Calculated properties

Task: estimate the DFT (PBEsol) result for the band of the Si-S stretch of S bonded to Ge and Si (one mode per cell) at the reacting site after the step S-H* + SiMe3(NMe2) → S-SiMe3* + HNMe2 on Ge(100)-(2×1), with one SH and one H on each dimer, and every SH on the same side of the row (1.3 nm² cell) (remark: the product may have lower forms).
Answer: ν̃_harm 438 cm⁻¹

Task: estimate the DD-RSH-CAM result for interstitial Au in wurtzite BeO in P63mc (remark: the guest may have taken a host atom's site).
Answer: shortest Au–Be bond length, q = -1 2.05 Å

Q: What does PBEsol on HSE06 geometries give for Re on Al's site in α-Al2O3 in R-3c (charge +1, spin 3/2, about C3 symmetry, nucleus: Al with 6 O at 1.85 to 1.98 Å, 3.53 Å from the atom with the most spin, mean of 3 alike) (remark: the isotropic part lacks core polarization)?
A: The isotropic component of the aluminum-27 hyperfine interaction is 4.55 MHz and the axial part b of the aluminum-27 hyperfine interaction (A∥ = A_iso + 2b) is 0.67 MHz.

Q: What does r2SCAN-D4//ωB97X-D3(BJ) give for the vapor-phase conversion of RuOF4 and SiH2I2 into RuOF3I and SiH2FI by exchange of ligands (remark: not checked against measurements)?
A: The activation enthalpy at 298 K relative to the separated reactants on the singlet surface is 14.3 kJ mol⁻¹.